First-principles data

Calculations on RbCdRhF6 (space group Imma) with DFT-r2SCAN yield an average Bader volume of Rb of 31.1 Å³, an average Bader volume of Cd of 14.4 Å³, an average Bader volume of Rh of 12.2 Å³ and an average Bader volume of F of 15.6 Å³.
Calculations on ReNClF5 (space group P21/m, #11) with r2SCAN+rVV10 yield an average Bader volume of Re of 8.9 Å³, an average Bader volume of N of 12.7 Å³, an average Bader volume of Cl of 24.3 Å³ and an average Bader volume of F of 15.1 Å³.
With DFT-r2SCAN, we obtain for PtCu2Zn5 (space group I4/mmm, #139) an average Bader volume of Pt of 20.2 Å³, an average Bader volume of Cu of 12.7 Å³ and an average Bader volume of Zn of 12.0 Å³.
Calculations on Ti4SnTe8 (space group F-43m) with r2SCAN+rVV10 yield an average Bader volume of Ti of 11.8 Å³, an average Bader volume of Sn of 26.5 Å³ and an average Bader volume of Te of 37.3 Å³.
With r2SCAN+rVV10, we obtain for BaAg3Sb2 (space group P-3m1, #164) an average Bader volume of Ba of 28.5 Å³, an average Bader volume of Ag of 20.0 Å³ and an average Bader volume of Sb of 32.5 Å³.
With DFT-r2SCAN, we obtain for half-Heusler TiRhSb an average Bader volume of Ti of 11.1 Å³, an average Bader volume of Rh of 21.6 Å³ and an average Bader volume of Sb of 24.2 Å³.
Calculations on TiCo6Sn6 (space group P6/mmm, #191) with DFT-r2SCAN yield an average Bader volume of Ti of 12.5 Å³, an average Bader volume of Co of 13.0 Å³ and an average Bader volume of Sn of 19.6 Å³.
Calculations on C4H16B10 (space group C2/c, #15) with r2SCAN+rVV10 yield an average Bader volume of C of 11.8 Å³, an average Bader volume of H of 9.1 Å³ and an average Bader volume of B of 5.8 Å³.
Calculations on Y4PdS3 (space group Cmmm, #65) with DFT-r2SCAN yield an average Bader volume of Y of 15.4 Å³, an average Bader volume of Pd of 31.6 Å³ and an average Bader volume of S of 27.5 Å³.
Calculations on Ag2ZrF7 (space group C2/c) with DFT-r2SCAN yield an average Bader volume of Ag of 16.3 Å³, an average Bader volume of Zr of 9.1 Å³ and an average Bader volume of F of 11.2 Å³.
Calculations on Mg5Bi (space group Pmmn, #59) with DFT-r2SCAN yield an average Bader volume of Mg of 17.7 Å³ and an average Bader volume of Bi of 53.9 Å³.
With r2SCAN+rVV10, we obtain for C6H4CaN2O5 (space group P21/c, #14) an average Bader volume of Ca of 11.7 Å³, an average Bader volume of C of 7.5 Å³, an average Bader volume of O of 17.0 Å³, an average Bader volume of N of 14.9 Å³ and an average Bader volume of H of 4.2 Å³.
Calculations on filled skutterudite YOs4P12 with DFT-r2SCAN yield an average Bader volume of Y of 14.7 Å³, an average Bader volume of Os of 16.6 Å³ and an average Bader volume of P of 15.2 Å³.
Calculations on CaGa2O(BO3)2 (space group R32, #155) with DFT-r2SCAN yield an average Bader volume of Ca of 12.1 Å³, an average Bader volume of Ga of 9.0 Å³, an average Bader volume of B of 1.7 Å³ and an average Bader volume of O of 17.1 Å³.
Calculations on Y4Rh3Si (space group Pmm2) with DFT-r2SCAN yield an average Bader volume of Y of 16.1 Å³, an average Bader volume of Rh of 27.6 Å³ and an average Bader volume of Si of 25.2 Å³.
Calculations on K2Pb3(CO3)3F2 (space group P63/mmc, #194) with r2SCAN+rVV10 yield an average Bader volume of K of 18.9 Å³, an average Bader volume of Pb of 20.2 Å³, an average Bader volume of C of 3.4 Å³, an average Bader volume of O of 14.7 Å³ and an average Bader volume of F of 16.9 Å³.
With DFT-r2SCAN, we obtain for Y3Ni4Cu2 (space group C2/m, #12) an average Bader volume of Y of 16.0 Å³, an average Bader volume of Ni of 17.6 Å³ and an average Bader volume of Cu of 16.9 Å³.
Calculations on Nb2PtAl3 (space group P63/mmc, #194) with DFT-r2SCAN yield an average Bader volume of Nb of 17.0 Å³, an average Bader volume of Pt of 29.2 Å³ and an average Bader volume of Al of 10.1 Å³.
With DFT-r2SCAN, we obtain for BaCrSeO6 (space group C2, #5) an average Bader volume of Ba of 25.5 Å³, an average Bader volume of Cr of 6.9 Å³, an average Bader volume of Se of 6.5 Å³ and an average Bader volume of O of 14.1 Å³.
Calculations on Ag2In2Bi (space group P4/mbm) with DFT-r2SCAN yield an average Bader volume of Ag of 21.1 Å³, an average Bader volume of In of 22.2 Å³ and an average Bader volume of Bi of 30.3 Å³.
Calculations on Hf4C2BiSb (space group P-6m2, #187) with DFT-r2SCAN yield an average Bader volume of Hf of 13.7 Å³, an average Bader volume of C of 14.9 Å³, an average Bader volume of Bi of 29.5 Å³ and an average Bader volume of Sb of 27.7 Å³.
With DFT-r2SCAN, we obtain for Y2RhIrGa4 (space group Amm2) an average Bader volume of Y of 15.1 Å³, an average Bader volume of Rh of 21.8 Å³, an average Bader volume of Ir of 24.6 Å³ and an average Bader volume of Ga of 17.2 Å³.
Calculations on Ta6NbGa (space group Pm-3, #200) with DFT-r2SCAN yield an average Bader volume of Ta of 17.9 Å³, an average Bader volume of Nb of 16.9 Å³ and an average Bader volume of Ga of 17.9 Å³.
With DFT-r2SCAN, we obtain for PtGaTaO6 (space group P42nm, #102) an average Bader volume of Pt of 12.3 Å³, an average Bader volume of Ga of 7.0 Å³, an average Bader volume of Ta of 9.0 Å³ and an average Bader volume of O of 11.6 Å³.
With r2SCAN+U, we obtain for Sr2Np2O7 (space group P21/m, #11) an average Bader volume of Sr of 16.8 Å³, an average Bader volume of Np of 15.6 Å³ and an average Bader volume of O of 15.2 Å³.
Calculations on LaAgBr4 (space group C2/m, #12) with r2SCAN+rVV10 yield an average Bader volume of Ag of 20.7 Å³, an average Bader volume of La of 21.5 Å³ and an average Bader volume of Br of 37.4 Å³.
With DFT-r2SCAN, we obtain for MnPd14Ge (space group Amm2, #38) an average Bader volume of Mn of 10.4 Å³, an average Bader volume of Pd of 15.3 Å³ and an average Bader volume of Ge of 13.4 Å³.
With DFT-r2SCAN, we obtain for cubic SrTaO3 an average Bader volume of Sr of 16.5 Å³, an average Bader volume of Ta of 9.8 Å³ and an average Bader volume of O of 13.1 Å³.
Calculations on SrLa6Te8 (space group Fm-3m, #225) with r2SCAN+rVV10 yield an average Bader volume of Sr of 19.9 Å³, an average Bader volume of La of 24.5 Å³ and an average Bader volume of Te of 46.2 Å³.
Calculations on NbOCl2 (space group C2/m, #12) with r2SCAN+rVV10 yield an average Bader volume of Nb of 11.2 Å³, an average Bader volume of O of 14.4 Å³ and an average Bader volume of Cl of 27.2 Å³.
Calculations on Hf3ZrAs4 (space group P3m1) with DFT-r2SCAN yield an average Bader volume of Hf of 14.2 Å³, an average Bader volume of Zr of 14.5 Å³ and an average Bader volume of As of 25.6 Å³.
With DFT-r2SCAN, we obtain for VCoNi14 (space group Amm2, #38) an average Bader volume of V of 9.0 Å³, an average Bader volume of Co of 10.8 Å³ and an average Bader volume of Ni of 10.8 Å³.